Computed values

Task: estimate the HSE03 result for RbSbTe2 in R3m.
Answer: calculated bandgap energy 0.92 eV

Q: What does r2SCAN give for Ga2Al3As5 in Cm (-2.4% uniaxial strain along [100])?
A: The energy relative to the unstrained structure is 5.667 meV/atom and the uniaxial stress (tension positive) is -3.315 GPa.

Q: What does HSE06 give for ZrGa2Al in I-4m2?
A: The wavenumber of the lowest-lying optical phonon at the Brillouin zone centre (negative if imaginary) is 70.51 cm⁻¹.

Q: What does r2SCAN give for TaP in I41md?
A: The ρ_calc is 11.19 g/cm^3, the average nearest-neighbor distance ⟨d_NN⟩ is 2.524 Å and the average nearest-neighbor distance around P (CN = 6) is 2.531 Å.
Measurements on it find a density of 11.1 g/cm³ (given as specific gravity).

Task: estimate the HSE06 result for HfAu2Ga in P4/mmm.
Answer: ΔH_f -0.31 eV per atom

Task: estimate the r2SCAN result for CdGeN2 in R-3m.
Answer: density of states within about 0.2 eV of the Fermi energy 0.141 states/eV per atom

Q: What does HSE06 give for Mn2CoSn in F-43m (+1% biaxial strain in the (111) plane) (remark: doubtful: the run may have ended in a false, metastable or unconverged electronic or spin state)?
A: The spin polarisation of the electronic states near the Fermi level is -41.53 % and the largest on-site spin moment is 4.049 Bohr magnetons.

Task: estimate the SevenNet-0 (machine-learned potential) result for SrOF in C2/m.
Answer: bulk modulus K 62 GPa